Computed values

Crystal & Case & Functional & Remark & Result \\
\hline
S substituting for Si at the metastable form of the coincidence interface of tetragonal MoSi2(110) with O-terminated α-quartz SiO2(0001) & most stable site, one solute atom per 1.59 nm², matched at 9:7 surface cells, rotated by 19°, SiO2 strained by 4.4% and 4% & r²SCAN & an idealized interface, with no sites tried inside the SiO2; the partner has distorted; the clean interface may be only metastable; the host has moments that may be an artifact & shortest S-Mo distance from the solute 2.30 Å; shortest S-O distance from the solute 2.98 Å; shortest S-Si distance from the solute 3.11 Å; net Bader charge of the S solute -0.89 e; atomic volume of the S solute (Voronoi) 20.5 Å^3 \\
S segregant at the O-terminated Mo(110)/SiO$_{2}$(0001) coincidence interface (SiO$_{2}$ as α-quartz) & minimum-energy site, areal solute density 1/1.19 nm⁻², commensurate 17:6 surface cells, θ = 4.7°, ε(SiO$_{2}$) = -0.9%, -4.3% & r²SCAN & an idealized interface, with no sites tried inside the SiO2; the partner has distorted & shortest S-Mo distance from the solute 2.42 Å; shortest S-O distance from the solute 2.81 Å; net Bader charge of the S solute -0.95 e; atomic volume of the S solute (Voronoi) 15.7 Å^3 \\